Calculated properties

PBEsol+DMFT at 600 K gives NaMnAs in P4/nmm (double counting: following, kelvin: 600) a magnetic ions' share of the states at the poorer edge of the gap by DMFT, taken as 0 if there is no gap or a wide band sets it of 43 %.
PBEsol+DMFT at 600 K predicts that KRu4O8 in I4/m (double counting: following, bands: pbesol, kelvin: 600) has a magnetic ions' share of the states at the poorer edge of the gap by DMFT, taken as 0 if there is no gap or a wide band sets it of 0.00 %.
r2SCAN+DMFT at 600 K with a fixed double counting predicts that Nb4SiC2 in Cmcm has a magnetic ions' share of the states at the poorer edge of the gap by DMFT, taken as 0 if there is no gap or a wide band sets it of 0.00 %.
r2SCAN+DMFT at 600 K with a fixed double counting gives MnCoB in Pnma (double counting: fixed, bands: r2scan, kelvin: 600) a magnetic ions' share of the states at the poorer edge of the gap by DMFT, taken as 0 if there is no gap or a wide band sets it of 0.00 %.
r2SCAN+DMFT at 600 K with a fixed double counting gives Mg3Co2Ru in P-3m1 (double counting: fixed, bands: r2scan, kelvin: 600) a magnetic ions' share of the states at the poorer edge of the gap by DMFT, taken as 0 if there is no gap or a wide band sets it of 0.00 %.
PBEsol+DMFT at 600 K predicts that MgScNb3VN6 in P6322 (double counting: following, bands: pbesol, kelvin: 600) has a magnetic ions' share of the states at the poorer edge of the gap by DMFT, taken as 0 if there is no gap or a wide band sets it of 0.00 %.
r2SCAN+DMFT at 600 K gives V5CrGa3N3 in C2/m a magnetic ions' share of the states at the poorer edge of the gap by DMFT, taken as 0 if there is no gap or a wide band sets it of 0.00 %.
PBEsol+DMFT at 600 K with a fixed double counting gives NbV2As3 in P-6m2 (double counting: fixed, kelvin: 600) a magnetic ions' share of the states at the poorer edge of the gap by DMFT, taken as 0 if there is no gap or a wide band sets it of 0.00 %.
r2SCAN+DMFT at 600 K gives Ag2Cu3O6 in P-1 a magnetic ions' share of the states at the poorer edge of the gap by DMFT, taken as 0 if there is no gap or a wide band sets it of 0.00 %.
r2SCAN+DMFT at 600 K predicts that VB2O4 in P21 (double counting: following, bands: r2scan, kelvin: 600) has a magnetic ions' share of the states at the poorer edge of the gap by DMFT, taken as 0 if there is no gap or a wide band sets it of 90 %.
r2SCAN+DMFT at 600 K with a fixed double counting predicts that SrCoPdAs2 in I-4m2 (double counting: fixed, bands: r2scan, kelvin: 600) has a magnetic ions' share of the states at the poorer edge of the gap by DMFT, taken as 0 if there is no gap or a wide band sets it of 0.00 %.
r2SCAN+DMFT at 600 K with a fixed double counting gives FeRuAl2 in Fm-3m (double counting: fixed, bands: r2scan, kelvin: 600) a magnetic ions' share of the states at the poorer edge of the gap by DMFT, taken as 0 if there is no gap or a wide band sets it of 0.00 %.
PBEsol+DMFT at 600 K with a fixed double counting predicts that MnO3 in Pm-3m (double counting: fixed, bands: pbesol, kelvin: 600) has a magnetic ions' share of the states at the poorer edge of the gap by DMFT, taken as 0 if there is no gap or a wide band sets it of 0.00 % and a mean lasting moment of the Mn atoms by DMFT of 0.38 μB.
r2SCAN+DMFT at 600 K with a fixed double counting gives LaFeGeSi in Cmcm (double counting: fixed, bands: r2scan, kelvin: 600) a magnetic ions' share of the states at the poorer edge of the gap by DMFT, taken as 0 if there is no gap or a wide band sets it of 0.00 %.
r2SCAN+DMFT at 600 K with a fixed double counting predicts that L12-ordered CoNi3 (double counting: fixed, bands: r2scan, kelvin: 600) has a magnetic ions' share of the states at the poorer edge of the gap by DMFT, taken as 0 if there is no gap or a wide band sets it of 0.00 %.
PBEsol+DMFT at 600 K with a fixed double counting predicts that Ti2MoFe4Sn in P4/mmm (double counting: fixed, bands: pbesol, kelvin: 600) has a magnetic ions' share of the states at the poorer edge of the gap by DMFT, taken as 0 if there is no gap or a wide band sets it of 0.00 %.